| compound | space group | case | theory | density of states within about 0.4 eV of the Fermi energy [states/eV per atom] |
|---|---|---|---|---|
| Th-Au-Al compound ThAu2Al2 | Cmme, No. 67 | Au-site Cd (5-fold site), 1 in 12 | DFT-r2SCAN | 0.360 |
| Nb3Mo3Al2C4 (niobium molybdenum aluminum carbide) | P-3m1, No. 164 | Mo-site Ti (6-fold site), 16.7% Ti | PBE+D2 | 0.440 |
| ordered Zr0.5Ti0.5Si | Pmc21, No. 26 | - | DFT-PBE | 0.390 |
| rutile VO2 | P42/mnm | Cl substituting for O, 1 in 16 | DFT-PBE | 0.672 |